| compound | space group | system | functional | remark | computed band gap [eV] | lab value |
|---|---|---|---|---|---|---|
| TiAgPtAl | I-4m2 | - | SOGGA11 | - | 0.0 | - |
| yttrium uranium oxide (Y6UO12) | R-3 | - | r2SCANh | - | 3.2 | - |
| tin molybdenum sulfide (SnMoS4) | - | freestanding sheet | PBEsol | - | 0.0 | - |
| calcium silver telluride (CaAgTe2) | P4/mmm | - | vdW-DF-cx | - | 0.0 | - |
| nickel diselenide (NiSe2) | Pbca | - | HSE06 | - | 0.0 | - |
| AlB2-type tantalum diboride | P6/mmm | +2.4% [0001]/[11-20] shear strain | HSE06 | - | 0.0 | unstrained TaB2 (P6/mmm): band gap 0 eV (metallic, no gap) |
| intermetallic Y3Ni3Sn | Cmcm | - | PBEsol+DMFT | - | 0.0 | - |
| intermetallic Zr5TaRu8Ga2 | P2/m | - | HSE06 | - | 0.0 | - |
| intermetallic Cd2Ga2Sn3 | C2/c | ordered P-1 structure with 75% unlike-atom pairs | HSE12 | - | 0.0 | - |
| W2ReS3Se3 | Cm | - | HSE06+D3(BJ) | - | 0.0 | - |
| KAu2P | I-42d | +1.5% biaxial strain in the (001) plane | TPSS | doubtful | 1.0 | - |
| intermetallic ErZrCo2 | Fm-3m | -3% equibiaxial strain in (110) | HISS | - | 0.0 | - |